{"compound": "h-boron nitride", "space_group": "No. 194", "system": "B vacancy paired with a N-on-B antisite defect, at the measured lattice, charge 0, spin 1/2, about Cs symmetry, nucleus: B with 3 N at 1.40 to 1.46 Å, 2.84 Å from the atom with the most spin", "method": "DD-PBE0 on HSE06 geometries", "isotropic ¹¹B hyperfine coupling constant [MHz]": -9.46, "A_dip(¹¹B) (A∥ = A_iso + 2A_dip) [MHz]": 2.63, "¹¹B quadrupolar coupling constant CQ [MHz]": 3.73, "atomic spin population (Voronoi partitioning) [electrons]": -0.004}